DFT results

Within HSE06 hybrid DFT, a neutral Pd-on-Bi antisite (Pd_Bi) (5-fold site) in Sr2Pd4GeBi3 [P-4m2] (30-atom cell) is found to have a DOS near E_F (about ±0.4 eV) of 0.439 states/eV per atom.
Within BEEF-vdW, As substituting for P in CaCu2P2 [I4/mmm] (1 in 18) is found to have a DOS near E_F (about ±0.4 eV) of 0.272 states/eV per atom.
The neutral Cu vacancy (V_Cu) (site 2 of 4) in Mg3YCu8 [Cm] (36-atom cell) was studied in GGA-PBEsol, where its DOS near E_F (about ±0.4 eV) equals 0.468 states/eV per atom.
A neutral Cu-on-Ni antisite (Cu_Ni) (next to 3 Al, 3 Cu and 6 Ni) in Ni2CuAl4 [R3m] (28-atom cell) was studied in TM, where its DOS near E_F (about ±0.4 eV) equals 0.439 states/eV per atom.
YCu3P2 [P-3m1] was studied in DFT-LDA, where its DOS near E_F (about ±0.4 eV) equals 0.108 states/eV per atom.
Within HSE06 hybrid DFT, Pd on the Pt site (Pd_Pt) in Zr4PtGa3 [Pmm2] (1 in 4) is found to have a DOS near E_F (about ±0.4 eV) of 0.508 states/eV per atom.
Within DFT-LDA, NaTcCl6 [R-3m] is found to have a DOS near E_F (about ±0.4 eV) of 0.990 states/eV per atom.
Within GGA-PBEsol, a neutral Fe-on-Al antisite (Fe_Al) (site 2 of 2) in TiMnFe2Ir2Al2 [P-4m2] (32-atom cell) is found to have a DOS near E_F (about ±0.4 eV) of 0.545 states/eV per atom, a spin polarization around the Fermi energy of 66.58 %, a M_tot per cell of 17 μ_B and a max. atomic spin moment m_s of 2.886 μ_B.